transition-state theory on ωB97M-V//r2SCAN+rVV10 predicts that tetrakis(dimethylamido)titanium adsorbed on a full inhibitor layer of acetic acid (bound by AcOH + OH* → C2H3O2* + H2O; 3.4 per nm²) on a-SiO₂ (4.1 OH/nm²) (A = 1.45 nm², P = 10 Pa) (remark: not checked against measurements; one patch of a glass that a learned potential made; the slab has a lower form; with estimated vibrations) has a base-10 logarithm of the equilibrium fractional coverage of the intact adsorbate at 250 °C, without reactions of -7.9.
transition-state theory on optB88-vdW//r2SCAN+rVV10 predicts that HfI4 adsorbed on a full inhibitor layer of butanal (bound by butanal → C4H7O* + ½ H2; 3.8 per nm²) on bare Ru(0001) (1.57 nm² cell, gas at 10 Pa) (remark: not checked against measurements; it binds more strongly between the inhibitors; with estimated vibrations) has a base-10 logarithm of the equilibrium fractional coverage of the intact adsorbate at 250 °C, without reactions of -7.7.
transition-state theory on optB88-vdW//r2SCAN+rVV10 predicts that tricarbonyl(2,3-dimethylbutadiene)ruthenium adsorbed on a-Al₂O₃ (7.2 OH/nm²) (A = 1.11 nm², P = 10 Pa) (remark: not checked against measurements; one patch of a glass that a learned potential made; the slab has a lower form) has a base-10 logarithm of the equilibrium fractional coverage of the intact adsorbate at 250 °C, without reactions of -4.2.
transition-state theory on r2SCAN+rVV10 predicts that HfI4 adsorbed on a full inhibitor layer of pyridine (bound by pyridine → C5H4N* + ½ H2; 4.7 per nm²) on bare W(110) (1.48 nm² cell, gas at 10 Pa) (remark: not checked against measurements; with estimated vibrations) has a base-10 logarithm of the equilibrium fractional coverage of the intact adsorbate at 250 °C, without reactions of -10.2.